Cu3Ge (P63/mmc): theory against experiment

Lattice constant a
- calculated, r2SCAN meta-GGA: 5.237 Å
- experiment: 4.169 Å (D0_18, phase stable above 636 C)

Lattice constant c
- calculated, r2SCAN meta-GGA: 4.168 Å
- experiment: 7.499 Å (D0_18, phase stable above 636 C)